Computed values

formula; symmetry; system; method; remark; result
PdCu₂Sn₂; P6̄m2; (112̄0) face, thickness t = 6.6 Å; SOGGA; -; work function φ 4.56 eV
Ga4Al3N5P2; Cm; Si substituting for Ga (site 3 of 4), 1 in 8; PBEsol; -; calculated gap between the highest occupied and lowest unoccupied levels 0.000 eV
Ga7P4As2Sb; Cm; neutral Ga vacancy (site 2 of 7), 42-atom cell; PBEsol; doubtful: the moment doesn't fit the electron count, so bands are partly filled on this k-mesh; "net magnetic moment of the simulation cell (spin only) 0.791 Bohr magnetons; maximum atom-resolved spin moment 0.079 Bohr magnetons"
Pb₅SnS₆; C2/m; neutral S_Pb center (site 1 of 3), pure-element reservoirs, 36-atom supercell; N12; doubtful: it includes the strain energy of another functional's geometry; defect formation energy 1.67 eV
As₈Se₃; R3̄m; P_Se center (6-fold site), 1 of 12 replaced; LDA; doubtful: it includes the strain energy of another functional's geometry; energy of substitution 0.81 eV
HgZn₂S₃; R3; neutral Va_Zn center (site 2 of 2), pure-element reservoirs, 24-atom supercell; r2SCAN; -; defect formation energy 4.16 eV
CrIr2Pd; R-3m; -; HSE06; -; calculated bandgap 0.00 eV
HoCu₂In; Fm3̄m; -; r2SCAN; -; "average DOS within approximately ±0.4 eV of the Fermi level 0.798 states/eV per atom; DOS spin polarization near E_F -58.45 %; maximum atom-resolved spin moment 3.970 Bohr magnetons"
Pd₆InBi₂; P6̄2m; (101̄0) face, thickness t = 6.5 Å; MACE-MPA-0 (machine-learned potential); -; surface energy σ 0.89 J/m²
Ti₅Nb₅Mo₂; C2/m; vanadium substituting for Nb (next to 2 Mo, 4 Nb and 8 Ti), x_V = 20%; WC; -; average DOS within approximately ±0.4 eV of the Fermi level 1.457 states/eV per atom
RhNi₃; Pm3̄m; (111) face, thickness t = 8.2 Å; LDA; doubtful: it includes the strain energy of another functional's geometry; surface energy σ 2.41 J/m²
Lu₂MoO₆; I4̄2m; (101) face, thickness t = 7.7 Å; HSE06; -; calculated lowest direct bandgap 5.195 eV